Task: estimate the HSEsol result for Zr2Ni2Sn (100) (P42/mnm) (3.5 Å film).
Answer: DOS near EF (about ±0.2 eV) 0.815 states/eV per atom

Task: estimate the DFT-r2SCAN result for ZrIr2Si (001) (Cmcm) (6.9 Å film).
Answer: DOS near EF (about ±0.2 eV) 0.702 states/eV per atom

Q: What does PBEsol+SOC give for PrCu2Sn2 (P4/nmm)?
A: The DOS near EF (about ±0.2 eV) is 1.901 states/eV per atom, the maximum site-projected spin moment is 1.966 Bohr magnetons and the maximum on-site orbital magnetic moment (absolute value) is 1.956 Bohr magnetons.

Q: What does HSEsol give for the (10-11) surface of hcp Al (P63/mmc) (19.6 Å film)?
A: The DOS near EF (about ±0.2 eV) is 0.367 states/eV per atom.

Q: What does HSE06+D3(BJ) give for a two-dimensional (2D) nanosheet of TaNi2Te2 (Pnma) (1 layer)?
A: The DOS near EF (about ±0.2 eV) is 0.319 states/eV per atom.

Q: What does r²SCAN+rVV10 give for a two-dimensional (2D) nanosheet of TaMn2S6 (C2/m) (2 layers)?
A: The DOS near EF (about ±0.2 eV) is 0.374 states/eV per atom, the spin polarization around the Fermi energy is -51.40 % and the maximum site-projected spin moment is 2.822 Bohr magnetons.

Task: estimate the DFT-r2SCAN result for Nb2NiAs (010) (P21/m) (3.6 Å film).
Answer: DOS near EF (about ±0.2 eV) 0.831 states/eV per atom

Q: What does DFT (LDA) give for MgSc2Sn2 (100) (P4/mbm) (11.1 Å film)?
A: The DOS near EF (about ±0.2 eV) is 0.630 states/eV per atom.

Q: What does optB88-vdW give for Pd2Au2Ag3 (110) (C2/m) (3.7 Å film) (remark: doubtful)?
A: The DOS near EF (about ±0.2 eV) is 0.524 states/eV per atom.

Q: What does DFT-HSE06 give for CaMgYZn (110) (P4mm) (10.1 Å film)?
A: The DOS near EF (about ±0.2 eV) is 0.577 states/eV per atom.

Task: estimate the DFT-r2SCAN result for Ti4AuGaC2 (11-20) (P-6m2) (6.1 Å film).
Answer: DOS near EF (about ±0.2 eV) 0.585 states/eV per atom

Task: estimate the DFT-PBEsol result for the (001) surface of CaLa4N4 (I4/m) (7.9 Å film).
Answer: DOS near EF (about ±0.2 eV) 0.754 states/eV per atom

Task: estimate the DFT-r2SCAN result for Hf2Nb2CN2 (100) (Imm2) (8.8 Å film).
Answer: DOS near EF (about ±0.2 eV) 0.427 states/eV per atom

Q: What does HSE03 give for the (10-10) surface of YPd2Sb (P63/mmc) (11.7 Å film)?
A: The DOS near EF (about ±0.2 eV) is 0.531 states/eV per atom.

Task: estimate the BLYP result for CaLa4Ag5 (110) (P4/mmm) (5.2 Å film) (remark: doubtful).
Answer: DOS near EF (about ±0.2 eV) 1.431 states/eV per atom

Task: estimate the r²SCAN+SOC result for Hf4TiC2N3 (001) (Immm) (7.9 Å film).
Answer: DOS near EF (about ±0.2 eV) 0.363 states/eV per atom